Simulation summary

DFT (r2SCAN) predicts that orthorhombic Ti3Sc in Cmcm, No. 63 has a formation energy of 0.08 eV per atom.
hybrid DFT (HSE06) predicts that monoclinic MoSi2O6 in C2/c, No. 15 has a sizes of the largest moments within atomic spheres (Mo) of 1.06 μB.
DFT (r2SCAN) predicts that hexagonal Zr6BAs2 in P-62m, No. 189 has an electrons per atom (filled shells, As 4p) of 3.7 and a band centre from the Fermi level (filled shells, As 4p) of -3.95 eV.
DFT (r2SCAN) predicts that orthorhombic InAu8Mg2 in Immm, No. 71 has a permittivity at 633 nm (ε1) of -18 and a permittivity at 633 nm (ε2) of 13.
DFT (r2SCAN) gives TiZn5 in Immm a resistivity times mean free path along worst axis of 21.8 ×10⁻¹⁶ Ω m².
r2SCAN+U gives monoclinic CaCr3O13P3 in P2_1/m, No. 11 an elastic constant (C44) of 41.7 GPa, an elastic constant (C55) of 51.4 GPa, an elastic constant (C66) of 65.4 GPa, an elastic constant (C15) of -8.9 GPa, an elastic constant (C25) of -4.4 GPa and an elastic constant (C35) of -1.1 GPa.
DFT (r2SCAN) predicts that orthorhombic PtRhMg in Imma, No. 74 has a permittivity at 633 nm (ε1) of -13 and a permittivity at 633 nm (ε2) of 21.
DFT (r2SCAN) gives tetragonal Sn6Au4La in I-42m, No. 121 a plasma frequency of 2.78 eV, a rms Fermi velocity of 3.80 ×10⁵ m/s, a resistivity times mean free path of 27.7 ×10⁻¹⁶ Ω m², a lowest plasma frequency of 2.70 eV, a highest plasma frequency of 2.82 eV and a resistivity times mean free path along best axis of 26.0 ×10⁻¹⁶ Ω m².
r2SCAN+rVV10 gives orthorhombic SnAgTeSe4 in Imma, No. 74 a unscreened plasma energy of free electrons of 2.41 eV, a least unscreened plasma energy over polarisations of 1.74 eV, a lowest plasmon of 16.37 eV, a sunlight absorbed by an opaque piece of 58 %, a daylight through a 10 nm film of 26 % and a width of hyperbolic range of 0.00 eV.
r2SCAN+rVV10 shifted to the HSE06 gap predicts that rhombohedral Al2SrSb2 in R-3m, No. 166 has a refractive index at 589 nm (across c) of 4.20 and a refractive index at 589 nm (along c) of 4.39.
DFT (r2SCAN) predicts that V2MnGe in Ama2 has an electrons per atom (filled shells, Ge 4p) of 3.3 and a band centre from the Fermi level (filled shells, Ge 4p) of -4.02 eV.
DFT (r2SCAN) gives monoclinic AuAg4 in C2/m, No. 12 a mean Bader basin volume (Ag) of 16.8 Å³ and a mean Bader basin volume (Au) of 19.5 Å³.